Simulation summary

Compound  Space group  System  Theory  Remark  Result
GeSiO4  Cmmm  (001) biaxial strain, ε = -1%  HSE06+BSE  -  refractive index at λ = 589 nm from the Bethe–Salpeter equation 1.944
Mg2SeTe  R3m  -3.6% biaxial strain in the (0001) plane, other dimensions held  PBEsol  -  lowest optical phonon frequency at Γ (imaginary shown as negative) 32.51 1/cm
HfPtS4 (hafnium platinum sulfide)  P-3m1  +2% (0001) biaxial strain, out-of-plane dimension fixed  r²SCAN+D3(BJ)  without LO-TO splitting  maximum zone-center phonon frequency (no LO-TO splitting) 331 1/cm
Nb2H (niobium hydride)  C2/m  -  r²SCAN+SOC  -  near-Fermi-level density of states (DOS, window half-width ≈ 0.2 eV) 0.554 states/eV per atom; mean magnitude of the group velocity on the Fermi surface 5.107 10⁵ m/s